First-principles data

WC predicts that NbS2Se4Sn2 [P3m1, #156] ((0001) in-plane biaxial strain of +2.4%, no out-of-plane cell relaxation) has a mean density of states in a window of roughly ±0.2 eV centred on EF of 0.642 states/eV per atom.